r2SCAN run on NiIrSn [P6_3/mmc, no. 194] finished: G = 67 GPa, modulus of elasticity = 182 GPa
r2SCAN run on rocksalt chromium nitride [Fm-3m, no. 225] finished: G = 194 GPa, modulus of elasticity = 468 GPa [lab value: Young's modulus 400 GPa (298 K)]
PBEsol run on Sc2ZrFe [Cmcm, no. 63] finished: G = 30 GPa, modulus of elasticity = 79 GPa
r2SCAN+rVV10 run on K2AuBi [Cmcm, no. 63] finished: G = 8 GPa, modulus of elasticity = 21 GPa
r2SCAN run on Li4Y3BiF16 [P-4, no. 81] finished: G = 32 GPa, modulus of elasticity = 85 GPa
r2SCAN run on Zr2Ga [I4/mcm, no. 140] finished: G = 58.4 GPa, modulus of elasticity = 149 GPa
r2SCAN run on Mg2Al4ZrSiN8 [Pm, no. 6] finished: G = 107 GPa, modulus of elasticity = 271 GPa
r2SCAN run on Be23Si5N22 [Pmm2, no. 25] finished: G = 201 GPa, modulus of elasticity = 470 GPa